Computed values

Compound  Case  Functional  Remark  Number of substrate bonds left broken
β-Si<sub>3</sub>N<sub>4</sub>(0001) with OH and NH coverages of 6.0 and 6.0 nm⁻²  one impact of a neutral 25 eV Ar atom, incident along the normal, on a line that passes 1.51 Å from H 1.1 Å above the top and 0.44 Å from H 0.5 Å above the top, slab at 0 K  r²SCAN molecular dynamics  not checked against measurements; one trajectory, not a mean  0.00
bare TiN(100)  one impact of a neutral 5 eV H atom, incident along the normal, on a line that passes 1.08 Å from N at the top and 1.12 Å from Ti 0.2 Å below the top, slab at 0 K  r²SCAN molecular dynamics  not checked against measurements; one trajectory, not a mean; leaves out the loss to the electrons, which may be larger  0.00